Computed values

compound & case & method & unit-cell parameter a [Å] & cell parameter along the b axis [Å] & mean nearest-neighbor separation [Å] & height difference Δz between the highest and lowest atoms [Å] & shortest W nearest-neighbour distance [Å] & distance from tungsten to the furthest atom in its first coordination sphere [Å] \\
\hline
WMoTe4 & nanosheet, uniaxial strain ε_xx = +1%, x ∥ shortest lattice vector & GGA-PBEsol & 3.457 & 6.245 & 2.727 & 4.131 & 2.690 & 2.836 \\